With a collision-limit estimate on r2SCAN-D4//PBE0-D3(BJ) with Lindemann falloff, we obtain for the gas-phase reaction WBr5 → WBr4 + Br (remark: not checked against measurements; spin-orbit coupling is treated only roughly) a log10 of an upper bound on the rate constant in s⁻¹ (300 °C, in 100 Pa of N2) of -2.6.